DFT results

Formula & Symmetry & Functional & Bare intraband plasma frequency ħω_p [eV] & Smallest principal value of unscreened ħω_p [eV] & Lowest plasmon energy ħω_pl [eV] & Solar absorptance of an opaque sample [%] & Visible light transmission (VLT) through a 10 nm film [%] & Width of the hyperbolic region [eV] \\
\hline
ScRh2Ge2 & I4/mmm & r²SCAN & 4.12 & 3.45 & 16.77 & 44 & 27 & 0.00 \\